When the copper magnesium zinc oxide CuMg14ZnO16 in P4/mmm is calculated with r²SCAN, the V/N is 9.3 Å³ per atom.